Simulation summary

Cs2SrSnGeS4 [Cm] by mBEEF => hole effective mass mh* harmonically averaged over directions 0.683 m₀
C10H4P2S2 [P2_1/c, no. 14] by HSE06+D3(BJ) => computed electronic band gap 0.00 eV
Sb2B2PAs3 [Cm, no. 8] by SCAN+rVV10 (remark: doubtful: it includes the strain energy of another functional's geometry) => formation enthalpy 0.12 eV per atom
Cu2YAs2Te2O4 [I4/mmm, no. 139] by HSE06+D3(BJ) => computed electronic band gap 0.00 eV